{"formula": "SrPdCuSi2", "sg": "I-4m2", "xc": "r2SCAN", "worst-axis resistivity scaling figure of merit ρ0 × λ [×10⁻¹⁶ Ω m²]": 13.2}
{"formula": "Zr3Cu4Zn2", "sg": "P-3m1, No. 164", "xc": "r2SCAN", "colour parameter L*": 75, "redness (a*)": 3, "CIE b*": 1, "C* value in CIELAB color space": 3}
{"formula": "La2Cu3ZnGe4", "sg": "P-4m2, No. 115", "xc": "r2SCAN", "average Bader volume per La atom [Å3]": 21.6, "average Bader volume per Cu atom [Å3]": 14.9, "average Bader volume per Zn atom [Å3]": 15.0, "average Bader volume per Ge atom [Å3]": 20.2}
{"formula": "K4AgPu3S8", "sg": "C2/m", "xc": "r2SCAN+rVV10", "ΔEf [eV/atom]": -1.63}
{"formula": "Y4RuZn3", "sg": "Pmmm, No. 47", "xc": "r2SCAN", "ΔEf [eV/atom]": -0.39}
{"formula": "KBe2NpBr8", "sg": "R-3", "xc": "r2SCAN+rVV10", "Js [T]": 0.13}
{"formula": "Sr7CaIr2O12", "sg": "R32", "xc": "r2SCAN", "Ir atomic magnetic moment μ(Ir) [Bohr magnetons]": 0.47}
{"formula": "potassium diuranate", "sg": "P21/c, No. 14", "xc": "r2SCAN", "hole effective mass perpendicular to the bc plane [m₀]": 2.3, "hole effective mass along [001] [m₀]": 3.7, "hole effective mass along the b axis [m₀]": 4.5}
{"formula": "Bi4O5Br2", "sg": "P21, No. 4", "xc": "r2SCAN shifted to the HSE06 gap", "E_onset (direct absorption, α = 1/μm) [eV]": 3.98, "calculated excess of the optical onset over the energy gap [eV]": 0.30, "E_onset (direct absorption, α = 10/μm) [eV]": 4.51, "optical absorption coefficient for vertical transitions at a wavelength of 589 nm [per μm]": 0.00, "η_max of an ideal 0.5 μm thick solar cell (direct transitions only) [%]": 0.1}
{"formula": "Er6IrI10", "sg": "P-1, No. 2", "xc": "r2SCAN+rVV10", "C24 [GPa]": -1.1, "C25 [GPa]": -2.0, "C26 [GPa]": -4.5, "C34 [GPa]": -6.0, "C35 [GPa]": -3.6, "C36 [GPa]": -0.6}
{"formula": "RbLiThO3", "sg": "Cmcm", "xc": "r2SCAN", "ΔEf [eV/atom]": -2.87}
{"formula": "Ag4Ni2F9", "sg": "C2/c, No. 15", "xc": "r2SCAN+U", "Ni atomic magnetic moment μ(Ni) [Bohr magnetons]": 1.72}
{"formula": "AgZn2Ga", "sg": "Imm2, No. 44", "xc": "r2SCAN", "width of the energy range where the principal components of Re ε differ in sign [eV]": 0.00, "interband ε2 averaged over 800–2500 nm": 68}
{"formula": "Ta2VB2", "sg": "P4/mbm, No. 127", "xc": "r2SCAN", "Vzz(Ta) [×10²¹ V/m²]": 4.41, "ηQ(Ta)": 0.05, "Ta quadrupolar coupling constant CQ (absolute value) [MHz]": 338, "highest Ta NQR frequency [MHz]": 72.5, "Vzz(V) [×10²¹ V/m²]": 0.32, "ηQ(V)": 0.00}
{"formula": "Nb2V2CoNi", "sg": "Amm2, No. 38", "xc": "r2SCAN", "Ni quadrupolar coupling constant CQ (absolute value) [MHz]": 11.7, "highest Ni NQR frequency [MHz]": 6.76}
{"formula": "C10H20O2", "sg": "P21, No. 4", "xc": "r2SCAN+rVV10", "elastic shear modulus [GPa]": 5.7, "E-modulus [GPa]": 14.6, "Poisson's ratio": 0.29, "mass density [g/cc]": 1.17, "bulk modulus (K) [GPa]": 11.4, "universal elastic anisotropy index": 0.95}